Simulation summary

When amorphous germanium-antimony-tellurium (34 at.% Ge, 36 at.% Sb and 30 at.% Te) is calculated with r2SCAN+rVV10 (remark: a learned potential made the glass), the density is 5.794 g/cm^3, the Young's modulus of elasticity is 35.042 GPa, the average coordination number Z is 3.150, the average nearest-neighbor bond length is 2.738 Å and the energy of formation ΔE<sub>f</sub> is 0.098 eV per atom. We ran r2SCAN+rVV10 on amorphous Zn38Sn37In25 oxide (remark: a learned potential made the glass) and found that its density is 6.42 g/cm^3. We ran r2SCAN+rVV10 on a-Si<sub>24.9</sub>Zr<sub>7.5</sub>B<sub>3.2</sub>O<sub>54.1</sub>N<sub>10.3</sub> (remark: a learned potential made the glass) and found that its density is 2.99 g/cm^3. When amorphous Al70B30 oxide is calculated with r2SCAN+rVV10 (remark: a learned potential made the glass), the density is 2.845 g/cm^3, the Young's modulus of elasticity is 125.457 GPa, the average coordination number of the cations is 4.225, the average nearest-neighbor bond length is 1.723 Å and the energy of formation ΔE<sub>f</sub> is -3.005 eV per atom. We ran r2SCAN+rVV10 on a-Al<sub>22.7</sub>Ba<sub>12</sub>Si<sub>7.1</sub>Hf<sub>2.7</sub>O<sub>35.6</sub>N<sub>20</sub> (remark: a learned potential made the glass) and found that its density is 4.330 g/cm^3, its Young's modulus of elasticity is 98.260 GPa, its average coordination number of the cations is 5.038, its average nearest-neighbor bond length is 2.239 Å and its energy of formation ΔE<sub>f</sub> is -2.498 eV per atom. We ran r2SCAN+rVV10 on a-Ti<sub>14.8</sub>La<sub>12.6</sub>Al<sub>9.6</sub>O<sub>63</sub> (remark: a learned potential made the glass) and found that its density is 4.73 g/cm^3. When a-Si<sub>41</sub>O<sub>13</sub>N<sub>46</sub> is calculated with r2SCAN+rVV10 (remark: a learned potential made the glass), the density is 2.90 g/cm^3. When amorphous germanium-silicon-tellurium (43 at.% Ge, 27 at.% Si and 30 at.% Te) is calculated with r2SCAN+rVV10 (remark: a learned potential made the glass), the density is 4.739 g/cm^3, the Young's modulus of elasticity is 51.452 GPa, the average coordination number Z is 3.403, the average nearest-neighbor bond length is 2.512 Å and the energy of formation ΔE<sub>f</sub> is 0.118 eV per atom. When a-Hf<sub>18.2</sub>Al<sub>10.3</sub>La<sub>5.9</sub>Zr<sub>5.1</sub>O<sub>40</sub>N<sub>20.6</sub> is calculated with r2SCAN+rVV10 (remark: a learned potential made the glass), the density is 7.17 g/cm^3. When amorphous Ga22Sb6Te72 is calculated with r2SCAN+rVV10 (remark: a learned potential made the glass), the density is 5.490 g/cm^3, the Young's modulus of elasticity is 22.189 GPa, the average coordination number Z is 2.850, the average nearest-neighbor bond length is 2.736 Å and the energy of formation ΔE<sub>f</sub> is -0.135 eV per atom. When a-Si<sub>33.3</sub>Al<sub>4.9</sub>Y<sub>2.9</sub>O<sub>20</sub>N<sub>38.9</sub> is calculated with r2SCAN+rVV10 (remark: a learned potential made the glass), the density is 3.09 g/cm^3. We ran r2SCAN+rVV10 on a-B<sub>20.6</sub>Ge<sub>14</sub>Si<sub>2.2</sub>O<sub>63.2</sub> (remark: a learned potential made the glass) and found that its density is 2.697 g/cm^3, its Young's modulus of elasticity is 32.456 GPa, its average coordination number of the cations is 3.454, its average nearest-neighbor bond length is 1.555 Å and its energy of formation ΔE<sub>f</sub> is -2.197 eV per atom.